gas-phase dissociation V(OMe) → V + OCH3 by ωB97M-V//ωB97X-D3(BJ) (remark: not checked against measurements; a ground state's spin is unsure) => D_0 3.70 eV
the gas-phase ion-pair formation e⁻ + Ru(O)H2 → Ru(O)H⁺ + H⁻ + e⁻ by CCSD(T)//ωB97X-D3(BJ) (remark: not checked against measurements; some of this molecule's thresholds have a large triples correction; a ground state's spin is unsure) => thermodynamic threshold energy at 0 K 11.08 eV
amorphous Ga-Zn-O with Ga:Zn = 1:2, O atom (bonded to 1 Ga and 2 Zn; 3.18 Å from the defect) at interstitial H (charge -1; as H on metal; nearest metals Zn at 1.6 Å, Zn at 1.6 Å, Zn at 2.6 Å, Zn at 2.8 Å and Zn at 3.5 Å) by HSE06 on r2SCAN geometries (remark: such values missed their lab check; a learned potential made the glass; usually not the lowest form at this charge; includes a lasting rearrangement of the glass; the sign means little, as η is near 1) => ¹⁷O QCC (C_Q) 5.42 MHz
rutile modification of TiO2, (001) film clamped to the lattice of RhO2, space group P42/mnm, the ideal rutile cell's axes a ≤ b, single domain at 0 K and fixed strain by r2SCAN+rVV10 with PBEsol's Born charges and ε∞ (remark: this method missed its lab check; undoped rutile TiO2 comes out much too soft) => large-signal out-of-plane permittivity over ±1 MV/cm 224, induced OOP polarization at a bias field of 1 MV/cm 19.72 μC/cm2, energy-storage density W at 1 MV/cm normal to the film 9.33 J/cm³
Ti(CH3)(NH3)Cl3(ads) → Ti(CH3)Cl3(ads) + NH3(ads) on mixed-terminated (N/Ti) TiN(100) by harmonic transition-state theory on optB88-vdW//rev-vdW-DF2 (remark: the same calculation in rev-vdW-DF2 missed its lab check on barriers; only an estimate, as no saddle converged) => decadic logarithm of the forward rate coefficient in s⁻¹ at 200 °C 7.2, decadic logarithm of the forward rate coefficient in s⁻¹ at 300 °C 8.5, decadic logarithm of the forward rate coefficient in s⁻¹ at 400 °C 9.5
the gas-phase reaction Ir(iPr-amd)(C2H4)2 → Ir(C2H4)2 + iPr-amd, iPr-amd: N,N'-diisopropylacetamidinato by a collision-limit estimate on r2SCAN-D4//PBE0-D3(BJ) (remark: not checked against measurements) => log₁₀ of the upper-bound high-pressure-limit rate coefficient in s⁻¹ at 200 °C -13.8, log₁₀ of the upper-bound high-pressure-limit rate coefficient in s⁻¹ at 300 °C -7.7, log₁₀ of the upper-bound high-pressure-limit rate coefficient in s⁻¹ at 400 °C -3.4
diamond cubic Si, (C_i + N_i) complex, charge -1, Cs symmetry, atom: the defect's C, with 3 Si as neighbours by DFT (r2SCAN) => highest single-atom vibrational wavenumber with all other atoms frozen 1070 cm⁻¹, Einstein wavenumber along the intermediate principal axis (all other atoms fixed) 694 cm⁻¹, lowest principal Einstein frequency of the atom with the rest of the lattice held fixed 245 cm⁻¹
O on N's site in a stack of monoclinic ZrO2(010) between TiN(001) electrodes with 5.5 more O per nm², in the electrode's outer plane at interface 1, at a site bonded to 5 Ti, 9.2×10¹³ per cm² by DFT-PBEsol (remark: one site in one model; only its sign was checked against measurements) => change in n-type Schottky barrier height, ΔSBH_n (positive with rising EWF) -0.01 eV
a-InGaZnO4, O atom (neighbours In at 2.16 Å (which has 4 O), Zn at 2.16 Å (5 O), In at 2.17 Å (5 O), In at 2.37 Å (6 O); 2.69 Å from the defect) at an O vacancy holding one H (charge +1; as H on metal; the missing O was bonded to 3 In and 1 Zn; nearest metals Zn at 1.9 Å, In at 2.0 Å, In at 2.4 Å, In at 2.4 Å and Ga at 3.5 Å) by LAK on r2SCAN geometries (remark: such values missed their lab check; a learned potential made the glass; the sign means little, as η is near 1) => ¹⁷O QCC (C_Q) 3.15 MHz, η (EFG) 0.91
Si0.5Ge0.5(100)-(2×1), with one H on each dimer atom, after replacing 4.9 H per nm² by Cl, removal of one surface atom as GeCl4(g), 1.23 nm² cell by r2SCAN+rVV10 (remark: not checked against measurements; an upper bound; one random arrangement of the alloy) => ΔE_rem (minimum over sites found, any ligands supplied by the surface) 7.11 eV
w-AlN, Si_N center, charge 0, spin 1/2, about C1 symmetry, nucleus: Al with 3 N at 1.85 to 1.89 Å and 1 Si at 2.26 Å, 2.26 Å from the atom with the most spin by DD-PBE0 on HSE06 geometries => ²⁷Al CQ 5.24 MHz, Voronoi spin population of the atom 0.110 electrons
CuAu-type InGaAs2, (Va_As + H_i) complex, In and Ga in alternate (001) planes (the real alloy is mostly random), charge 0, atom: In with 3 As at 2.67 to 2.78 Å and 1 In at 2.97 Å, 2.2 Å from the defect by DFT (r2SCAN) (remark: the vacancy's electrons may be shared out unevenly) => ground-state q_Bader(In) 0.55 e, Δq_Bader(In) relative to the pristine bulk -0.16 e
atomic bromine adsorbed as a layer on Si-terminated Mo5Si3(110), 1.01 nm² cell by rev-vdW-DF2 (remark: not checked against measurements; the surface itself rearranges) => mean formation energy per adsorbate at 9.9 per nm², against Br2(g) -1.28 eV
a-InGaZnO (In:Ga:Zn = 3:1:2), O atom (bonded to 3 In at 2.04 to 2.16 Å), defect-free, quenched sample 4 by HSE06 on r2SCAN geometries (remark: such values missed their lab check; a learned potential made the glass) => ¹⁷O QCC (C_Q) 5.32 MHz
gas-phase dissociation CF2ICF2I⁺ (rearranged) → CF2I⁺ + CF2I, parent molecule: tetrafluoro-1,2-diiodoethane by ωB97M-V//ωB97X-D3(BJ) (remark: not checked against measurements) => E_diss at 0 K 2.18 eV
amorphous In-Ga-O with In:Ga = 1:1, In atom (bonded to 5 O at 2.07 to 2.20 Å), defect-free, quenched sample 2 by r2SCAN with semicore states (remark: such values missed their lab check, which had only other elements; a learned potential made the glass) => ¹¹⁵In quadrupolar coupling constant C_Q 185 MHz